With r²SCAN, we obtain for La2PtSn2 (C2/m, no. 12) a calculated electronic band gap Eg with SOC included of 0.00 eV. Calculations on LaRhAu2 (P4/mmm, no. 123) with r²SCAN yield a calculated electronic band gap Eg with SOC included of 0.00 eV. Calculations on Hf4Co3Al16 (P4/mmm) with r²SCAN yield a calculated electronic band gap Eg with SOC included of 0.00 eV. With r²SCAN+rVV10, we obtain for CaY3Bi4 (P2/c, no. 13) a calculated electronic band gap Eg with SOC included of 0.00 eV.